Crystal  Symmetry  System  Theory  Remark  Distance from the Si atom to its nearest neighbour, Y (charge -4) [Å]  Displacement of the Si atom from the lattice site (charge -4) [Å]  Distance from the Si atom to its nearest neighbour, Y (charge -5) [Å]  Displacement of the Si atom from the lattice site (charge -5) [Å]
rhombohedral yttrium oxyfluoride  R-3m, No. 166  Si dopant on a F site (Si_F)  DD-RSH-CAM  this charge state isn't settled  2.53  0.85  2.60  1.55